* SrPtCuAs2 (P4/nmm): r2SCAN plasma frequency 3.89 eV, rms Fermi velocity 6.80 ×10⁵ m/s, resistivity times mean free path 23.0 ×10⁻¹⁶ Ω m², lowest plasma frequency 2.48 eV, highest plasma frequency 4.43 eV, resistivity times mean free path along best axis 18.3 ×10⁻¹⁶ Ω m²
* ScZr2NiIr2Al3 (Amm2, #38): r2SCAN (remark: metallic, and in good metals electrons carry most of the heat) bulk over shear modulus 2.78, longitudinal sound speed 5.27 km/s, transverse sound speed 2.60 km/s, mean sound speed 2.92 km/s, Debye temperature 340 K, minimum lattice thermal conductivity 0.89 W/(m K)
* AgInHfS4 (Imma, #74): HSE06 theoretical band gap 1.56 eV
* Sc3HfZn4 (P4/mmm, #123): r2SCAN nearest neighbours (Hf–Zn) 2.86 Å, nearest neighbours (Sc–Zn) 2.87 Å
* Na2CoU2(C2O4)6·4H2O (P-1): r2SCAN+U electron density of states mass 13 m_e, effective density of conduction states at 300 K 1.1e+21 per cm³, distance to the next conduction band of its spin 0.00 eV, distance to the conduction bottom of the other spin 0.81 eV, hole mass 16 m_e, hole density of states mass 7.1 m_e
* LiBO2 (P21/c, #14): r2SCAN distance to the next valence band 0.00 eV
* RbAuSe2 (Cmcm, #63): HSE06 theoretical least direct gap 1.81 eV, theoretical band gap with spin-orbit coupling 1.61 eV, theoretical least direct gap with spin-orbit coupling 1.81 eV
* Sc3NbCo8 (R3m): r2SCAN mean Bader charge (Sc) 1.48 e, mean Bader charge (Nb) 0.89 e, mean Bader charge (Co) -0.67 e
* MnTaO4 (C2/m): r2SCAN+U electron mass (along b) 1.3 m_e, electron mass (along c) 3.0 m_e
* BaPdZnSn2 (P4/nmm, #129): r2SCAN unscreened plasma energy of free electrons 4.73 eV, least unscreened plasma energy over polarisations 3.26 eV, lowest plasmon 11.30 eV, plasmonic quality −ε1/ε2 at 633 nm 0.43, sunlight absorbed by an opaque piece 41 %, daylight through a 10 nm film 39 %
* Ba2HfAs3 (Cmcm, #63): r2SCAN+rVV10 states at the Fermi level per eV per atom of its element (Ba 5d) 0.092, states at the Fermi level per eV per atom of its element (Hf 5d) 0.40, states at the Fermi level per eV per atom of its element (As 4s) 0.006, states at the Fermi level per eV per atom of its element (As 4p) 0.12
* C8H3ClN3OS4 (Pna21, #33): r2SCAN+rVV10 formation energy 0.08 eV per atom
* CsNa(NH2)2 (P3221, #154): r2SCAN electrons per atom (filled shells, Cs 5p) 5.9, band centre from the valence band top (filled shells, Cs 5p) -8.38 eV, electrons per atom (filled shells, N 2p) 4.5, band centre from the valence band top (filled shells, N 2p) -2.38 eV, electrons per atom (filled shells, H 1s) 0.4, band centre from the valence band top (filled shells, H 1s) -5.60 eV
* Ba2AuGe3 (Fmmm, #69): r2SCAN states at Fermi level with spin-orbit coupling 0.15 per eV per atom
* Sr2Cu2Al (R-3m, #166): r2SCAN+rVV10 (remark: elastically unstable) density 3.81 g/cm³
* CsErS2 (R-3m, #166): r2SCAN+rVV10 bulk over shear modulus 1.63, longitudinal sound speed 4.08 km/s, transverse sound speed 2.37 km/s, mean sound speed 2.63 km/s, Debye temperature 258 K, minimum lattice thermal conductivity 0.53 W/(m K)